First-principles data

r2SCAN+rVV10 gives colquiriite LiCaAlF6 a frequency of the lowest Γ-point optical mode of 104 cm-1 and a highest Γ-point phonon frequency including LO–TO splitting of 722 cm-1. r2SCAN+rVV10 predicts that tetragonal TlAuCl4 (P4/mcc) has a frequency of the lowest Γ-point optical mode of -11 cm-1 and a highest Γ-point phonon frequency including LO–TO splitting of 357 cm-1. r2SCAN predicts that hexagonal HgTaS2 (P-6m2) has a frequency of the lowest Γ-point optical mode of -13 cm-1 and a highest zone-centre vibrational wavenumber excluding the longitudinal-optical (LO) shift of 395 cm-1. r2SCAN+D4 predicts that BiThO3(IO3) (Pca21) has a frequency of the lowest Γ-point optical mode of 19 cm-1, a highest Γ-point phonon frequency including LO–TO splitting of 781 cm-1 and a smallest eigenvalue of the total (electronic + ionic) static dielectric tensor of 18.33. r2SCAN+rVV10 gives monoclinic Cd2As3I (C2/c) a frequency of the lowest Γ-point optical mode of 32 cm-1, a highest Γ-point phonon frequency including LO–TO splitting of 265 cm-1 and an average frequency of the IR-active modes of 61 cm-1. r2SCAN+rVV10 gives 2H beta-CuSCN a frequency of the lowest Γ-point optical mode of 23 cm-1 and a highest Γ-point phonon frequency including LO–TO splitting of 2206 cm-1. r2SCAN+rVV10 predicts that monoclinic Ca(ClO2)2 (C2/m) has a frequency of the lowest Γ-point optical mode of 53 cm-1 and a highest Γ-point phonon frequency including LO–TO splitting of 893 cm-1. r2SCAN+rVV10 gives Tl3HgBr5 (P4/mmm) a frequency of the lowest Γ-point optical mode of 11 cm-1, a highest Γ-point phonon frequency including LO–TO splitting of 205 cm-1 and an average frequency of the IR-active modes of 22 cm-1. r2SCAN+rVV10 gives monoclinic GaS (C2/m) a frequency of the lowest Γ-point optical mode of 89 cm-1 and a highest Γ-point phonon frequency including LO–TO splitting of 370 cm-1. r2SCAN+rVV10 gives monoclinic PbZrF6 (P2/c) a frequency of the lowest Γ-point optical mode of 35 cm-1, a highest Γ-point phonon frequency including LO–TO splitting of 602 cm-1 and a smallest eigenvalue of the total (electronic + ionic) static dielectric tensor of 13.17. r2SCAN+rVV10 predicts that tetragonal Cs3HgBr5 (I4/mcm) has a frequency of the lowest Γ-point optical mode of 18 cm-1 and a highest Γ-point phonon frequency including LO–TO splitting of 179 cm-1. r2SCAN+rVV10 predicts that monoclinic Na3AlF6 has a frequency of the lowest Γ-point optical mode of 89 cm-1 and a highest Γ-point phonon frequency including LO–TO splitting of 689 cm-1.